DFT results

We ran r2SCAN on BaVPO6 (P312) (on the lattice of BaVAsO6) and found that its lowest zone-center optical phonon frequency (negative if imaginary) is -141.3 cm⁻¹, its average ε∞ is 4.335 and its polarization-averaged long-wavelength refractive index is 2.082.
When cinnabar (mercury(II) sulfide) is calculated with LDA, the calculated VBM–CBM gap is 1.3 eV. When it is measured, the band gap is 2.0 eV (hexagonal, 300 K).